Calculated properties

SrCa<sub>2</sub>Ga<sub>4</sub> (Immm, No. 71) by hybrid DFT (HSE06) → D(E) averaged from about 0.2 eV below to about 0.2 eV above E<sub>F</sub> 0.434 states/eV per atom
Co2NiSi6 (P-3m1) by DFT (r2SCAN) → D(E) averaged from about 0.2 eV below to about 0.2 eV above E<sub>F</sub> 0.209 states/eV per atom
V<sub>2</sub>Mo<sub>3</sub> (R-3m, No. 166) by DFT (LDA) → D(E) averaged from about 0.2 eV below to about 0.2 eV above E<sub>F</sub> 0.622 states/eV per atom
HfPd<sub>2</sub>Ag (P4/mmm, No. 123) by HISS → D(E) averaged from about 0.2 eV below to about 0.2 eV above E<sub>F</sub> 0.507 states/eV per atom, average v<sub>F</sub> 5.431 10⁵ m/s, elastic constant C<sub>11</sub> 223.4 GPa, elastic constant C<sub>12</sub> 81.51 GPa, elastic constant C<sub>13</sub> 144.5 GPa, elastic constant C<sub>33</sub> 197.6 GPa